First-principles data

- Rb<sub>2</sub>PdSSe (Imm2, orthorhombic), neutral Rb vacancy defect, relative to the pure elements, supercell of 35 atoms: MACE-MPA-0 (machine-learned potential) E<sub>form</sub> 1.6 eV
- A15 V3Pd (Pm-3n): GGA-PBEsol density of states within about 0.4 eV of the Fermi energy 1.337 states/eV per atom
- Nb<sub>2</sub>Pt<sub>3</sub>S<sub>8</sub>Se<sub>2</sub> (P-3m1, trigonal): r2SCAN+D3(BJ) density of states within about 0.4 eV of the Fermi energy 0.297 states/eV per atom
- Y<sub>5</sub>Rh<sub>2</sub>Ag (Fmmm, orthorhombic), Cu on the Ag site, 1/4 substitution: DFT-LDA density of states within about 0.4 eV of the Fermi energy 0.934 states/eV per atom
- Y<sub>6</sub>CSe<sub>5</sub> (C2/m, monoclinic), neutral Se interstitial, relative to the pure elements, supercell of 36 atoms: rev-vdW-DF2 (remark: doubtful: it includes the strain energy of another functional's geometry) E<sub>form</sub> 1.4 eV
- Co<sub>2</sub>AlGe (P4/mmm, tetragonal), Si on the Ge site, 1/8 substitution: r²SCAN cell length a 3.812 Å, unit-cell edge length c 3.122 Å, average nearest-neighbor distance at the 12-coordinate dopant site 2.512 Å, ΔV/V (per-atom volumes) -0.738 %
- Na<sub>2</sub>AuBi (Cmcm, orthorhombic), Se on the Bi site, 1/8 substitution: r²SCAN cell length a 9.320 Å, unit-cell edge length b 7.587 Å, unit-cell edge length c 5.909 Å, average nearest-neighbor distance at the 2-coordinate dopant site 2.657 Å, ΔV/V (per-atom volumes) -1.982 %
- GaAl<sub>5</sub>P<sub>3</sub>Sb<sub>3</sub> (Pmm2, orthorhombic), Ge on the P site (site 2 of 2), 1/6 substitution: r²SCAN substitution energy 1.9 eV
- CoGe (Pnma), (100) surface, 8.0 Å film: HSE spin polarisation of the electronic states near the Fermi level 10.17 %, maximum atom-resolved spin moment 1.890 Bohr magnetons
- TiS<sub>2</sub>I<sub>2</sub>, Sb on the S site (site 1 of 2) in a sheet, 1/12 substitution: PET-OMat-S (machine-learned potential) substitution energy 1.3 eV
- Ta<sub>2</sub>NbWS<sub>8</sub> (P3m1, trigonal), Cl on the S site (site 4 of 8), 1/32 substitution: HSE (remark: doubtful: the cells may differ in a second way, such as a distortion that only some of them made, so their differences needn't come from the stated change) density of states within about 0.4 eV of the Fermi energy 0.342 states/eV per atom
- Cd<sub>6</sub>S<sub>5</sub>Se (Pmmm, orthorhombic), I on the S site (site 3 of 3), 1/20 substitution: GGA-PBEsol substitution energy 0.1 eV
- Ti4Cr2C3N3 (P3m1), Cl substituting for C (site 3 of 3), 1 in 12: HISS maximum atom-resolved spin moment 2.643 Bohr magnetons
- HgZn<sub>3</sub>S<sub>3</sub>Se (P3m1, trigonal), Ag on the Hg site (next to 4 S), 25% Ag doping: GGA-PBEsol (remark: doubtful) total magnetization of the cell 0.249 Bohr magnetons, maximum atom-resolved spin moment 0.089 Bohr magnetons
- (11-20)-oriented Cd<sub>3</sub>HgTe<sub>4</sub> surface (P3m1, trigonal), d<sub>slab</sub> = 9.2 Å: r²SCAN IP 5.6 eV
- (010)-oriented Mg<sub>2</sub>SSe surface (Pmmn, orthorhombic), d<sub>slab</sub> = 16.0 Å: HSE IP 5.6 eV
- (110)-oriented Mg<sub>4</sub>AgIn<sub>5</sub> surface (P4/mmm, tetragonal), d<sub>slab</sub> = 9.1 Å: DFT-LDA (remark: doubtful) density of states within about 0.2 eV of the Fermi energy 0.523 states/eV per atom
- (100)-oriented Ni<sub>5</sub>In surface (Cmmm, orthorhombic), d<sub>slab</sub> = 3.6 Å: GGA-PBEsol work function φ 4.7 eV
- Zr<sub>6</sub>RuBi<sub>2</sub> (P31m, trigonal), Sc on the Zr site (13-fold site), 1/18 substitution: GGA-PBEsol substitution energy -0.2 eV
- cubic inverse perovskite Ba<sub>3</sub>SnN: HSE density of states within about 0.4 eV of the Fermi energy 1.059 states/eV per atom
- (11-20)-oriented TaVCrC<sub>2</sub> surface (R3m, rhombohedral), d<sub>slab</sub> = 5.9 Å: HISS calculated energy gap 0.0 eV
- βII-Li<sub>2</sub>FeSiO<sub>4</sub>, Cu on the Fe site, 1/4 substitution: SOGGA11 total magnetization of the cell 13 Bohr magnetons, maximum atom-resolved spin moment 3.697 Bohr magnetons
- CaMgSbI (R-3m, rhombohedral): rVV10 lowest zone-centre optic mode frequency (negative when imaginary) 35.74 cm^-1
- (11-20)-oriented Ga<sub>4</sub>NP<sub>2</sub>As surface (P3m1, trigonal), d<sub>slab</sub> = 3.7 Å: HSE IP 6.2 eV